First-principles data

At the DFT (PBEsol) level, BaPtAl2 (R-3m) shows a formation energy per atom of -0.71 eV/atom.